Simulation summary

Crystal	Symmetry	Case	Method	Volume [Å³ per atom]
Ce2N3H	P3m1	spin-restricted	r2SCAN+rVV10	12.9